## rock-salt VC (Fm-3m, No. 225)
DFT (LDA) results
total density of states (TDOS) at E_F: 0.532 states/eV per atom
Fermi velocity averaged over the Fermi surface: 4.897 10⁵ m/s

## W2NbS4Se2 (Cm, No. 8)
PBE+D3(BJ) results
total density of states (TDOS) at E_F: 0.366 states/eV per atom

## NiZnSn2 (P-3m1), -2% biaxial strain in the (0001) plane
DFT (LDA) results
total density of states (TDOS) at E_F: 0.369 states/eV per atom
Fermi velocity averaged over the Fermi surface: 9.220 10⁵ m/s
mean in-plane stress (negative in compression): -4.533 GPa

## Ni4N (Pm-3m, No. 221)
DFT (PBEsol) results
total density of states (TDOS) at E_F: 1.512 states/eV per atom
spin polarization P close to the Fermi level: -43.42 %
G_Hill: 72.16 GPa
VRH Young's modulus: 196.4 GPa
C11: 412.8 GPa
C12: 147.4 GPa

## ReMoS2Se2 (P3m1, No. 156)
LDA (VWN) results
total density of states (TDOS) at E_F: 0.511 states/eV per atom

## ordered Ta0.75Nb0.25C (Pm-3m, No. 221), (001) biaxial strain, ε = +1.6%
DFT (PBE) results
total density of states (TDOS) at E_F: 0.349 states/eV per atom
mean in-plane stress (negative in compression): 9.762 GPa

## Ni2SiAs (Pmn2_1, No. 31)
DFT (r2SCAN) results
remark: doubtful: it relaxed to a cell whose proportions differ from the given one's by over 8%
total density of states (TDOS) at E_F: 0.406 states/eV per atom

## Te (Pm-3m, No. 221), (001) biaxial strain, ε = -2.4%
DFT (PBE) results
remark: doubtful
total density of states (TDOS) at E_F: 0.555 states/eV per atom
energy relative to the unstrained structure: 15.73 meV atom⁻¹

## Pr2CdTiO6 (Fm-3m, No. 225)
DFT (PBE) results
total density of states (TDOS) at E_F: 2.402 states/eV per atom
spin polarization P close to the Fermi level: 99.49 %
maximum atom-resolved spin moment: 2.019 Bohr magnetons

## Ag4PdNiSn2 (P-4m2, No. 115)
DFT (PBEsol) results
remark: doubtful
total density of states (TDOS) at E_F: 0.429 states/eV per atom

## InGaCuO4 (R3m, No. 160)
DFT (PBE) results
total density of states (TDOS) at E_F: 0.059 states/eV per atom
spin polarization P close to the Fermi level: -76.28 %
maximum atom-resolved spin moment: 0.746 Bohr magnetons

## VN (Fm-3m, No. 225), pressure: 9 GPa
BLYP results
total density of states (TDOS) at E_F: 0.933 states/eV per atom
Fermi velocity averaged over the Fermi surface: 4.112 10⁵ m/s

## ZrMoP (P-62m, No. 189)
rSCAN results
total density of states (TDOS) at E_F: 0.393 states/eV per atom

## PbSn9 (C2), at 2 GPa
PBE+D3(BJ) results
total density of states (TDOS) at E_F: 0.430 states/eV per atom

## ZrC (P6_3/mmc, No. 194), pressure: 10 GPa
DFT (PBE) results
total density of states (TDOS) at E_F: 0.147 states/eV per atom

## NiAg (R-3m, No. 166)
DFT (PBE) results
total density of states (TDOS) at E_F: 1.030 states/eV per atom
Fermi velocity averaged over the Fermi surface: 3.220 10⁵ m/s

## Si4Ge3C (P-43m)
DFT (LDA) results
total density of states (TDOS) at E_F: 0.041 states/eV per atom

## ordered Ba0.5Sr0.5VO3 (P4/mmm, No. 123)
DFT (r2SCAN) results
total density of states (TDOS) at E_F: 0.355 states/eV per atom

## BiO2 (Fm-3m)
DFT (PBEsol) results
total density of states (TDOS) at E_F: 0.689 states/eV per atom
Fermi velocity averaged over the Fermi surface: 2.856 10⁵ m/s
G_Hill: 50.43 GPa
VRH Young's modulus: 136.4 GPa
C11: 265.1 GPa
C12: 98.48 GPa

## ZnSiPBi (R3m)
AM05 results
remark: doubtful: the k-mesh, or the interpolation on it, may be too coarse
total density of states (TDOS) at E_F: 0.655 states/eV per atom
Fermi velocity averaged over the Fermi surface: 5.735 10⁵ m/s

## PbRu2HfO6 (P4/mmm, No. 123)
rVV10 results
total density of states (TDOS) at E_F: 0.621 states/eV per atom

## Ti3NiSi4 (Pm), at 7.5 GPa
DFT (LDA) results
total density of states (TDOS) at E_F: 0.488 states/eV per atom

## HfTa (Cmmm, No. 65)
LDA+SOC results
total density of states (TDOS) at E_F: 1.664 states/eV per atom
Fermi velocity averaged over the Fermi surface: 4.163 10⁵ m/s

## ordered Zr0.5Ti0.5Si (Pmc2_1, No. 26)
DFT (r2SCAN) results
remark: doubtful
total density of states (TDOS) at E_F: 0.255 states/eV per atom